| Compound | Space group | Functional | Remark | Magnetization M [μB/atom] |
|---|---|---|---|---|
| InTa3S6 | P-62m, #189 | r2SCAN+rVV10 | - | 0.00 |
| Sc2Ge3O9 | R-3c, #167 | DFT-HSE06 | - | 0.00 |
| La2(CN2)3 | R-3c, #167 | DFT-HSE06 | - | 0.00 |
| Co4(H2PO3)(H3PO2)(H2PO2)2Cl5·3H2O | P1, #1 | r2SCAN+U+rVV10 | - | 0.00 |
| Mg2Ir2Al | I4/mmm, #139 | DFT-r2SCAN | - | 0.00 |
| Hf2CoBi | P4/nmm | DFT-r2SCAN | the magnetic order is undecided | 0.24 |
| InGa3(BO3)4 | P21/c, #14 | r2SCAN+rVV10 | - | 0.00 |
| MnSc4AlNb6O24 | P-1, #2 | DFT-r2SCAN | - | 0.00 |
| CuAl2SbTe2 | I-4m2, #119 | r2SCAN+rVV10 | - | 0.00 |
| Mn4Pd2Ge3 | Amm2, #38 | DFT-r2SCAN | - | 0.93 |
| HfNbC2 | P4/nmm | DFT-r2SCAN | - | 0.00 |
| CsNbSBr4 | C2, #5 | rev-vdW-DF2 | - | 0.00 |
| Ta12Re4CuS4 | P-42m | DFT-r2SCAN | - | 0.00 |
| Ni2CuZn2Bi | P4/nmm, #129 | DFT-r2SCAN | - | 0.00 |
| ordered AlSb0.25As0.75 | P-43m, #215 | r2SCAN+rVV10 | - | 0.00 |
| Lu6Ir7Ga16 | Fm-3m, #225 | DFT-r2SCAN | - | 0.00 |